Computed values

| formula | symmetry | case | functional | result |
|---|---|---|---|---|
| BaSrTi2O6 | Pmm2 | - | PBEsol | V/N 12 Å³ per atom |
| AgCu2BiF8 | I-4 | -1.2% uniaxial strain along [110] | r2SCAN | V/N 13 Å³ per atom |
| Ti4Pt2Si3Ge | Amm2 | - | HSEsol | V/N 14 Å³ per atom |
| BaSrIrMg | R3m | +2.4% biaxial strain in the (0001) plane, other dimensions held | MACE-MPA-0 (machine-learned potential) | strain energy per atom 9.985 meV/atom; direction-averaged in-plane stress σ_ip (positive for tension) 1.697 GPa |